Calculated properties

Formula, Symmetry, Method, E_f [eV per atom]
LuZr3In2, P-3m1, optB88-vdW, -0.23